First-principles data

Compound  Space group  Theory  Remark  Bulk modulus B0 [GPa]
RbAgO2  Cmcm  optPBE-vdW  -  30
La2PtAl6Si4  R-3m  PET-OMat-S (machine-learned potential)  -  82
Sc2SbSe  Pnma  DFT-PBEsol  -  78
LaPtPdIn  R3m  PET-OMat-S (machine-learned potential)  -  84
Mn2Fe9Co  P-6m2  DFT-PBEsol  not the ground state  290
Zr4CN2O  Cmmm  SevenNet-0 (machine-learned potential)  -  216
Ca3Zn2Ga  P-3m1  DFT-PBEsol  -  39
SrYPb6  Fm-3m  optB88-vdW  -  42
VNi3RuSi3  I2_12_12_1  PET-OMat-S (machine-learned potential)  -  192
CaNb2O6  C2/m  PET-MAD-S 1.6+D3(BJ) (machine-learned potential)  -  100
Y4AuCu2Zn  R-3m  PET-OMAD-S (machine-learned potential)  -  75
Mg2Ag3PdZn2  Fmmm  PET-OMat-S (machine-learned potential)  -  82